Calculated properties

elpasolite Cs2KScCl6 by G0W0 from r²SCAN -> lowest direct QP gap from one-shot GW starting from r2SCAN 7.70 eV, smallest vertical gap minus band gap by single-shot GW on r2SCAN orbitals 0.00 eV
orthorhombic Ca3Fe2O5 in Imm2, #44 by r²SCAN+U -> density ρ 4.04 g/cm^3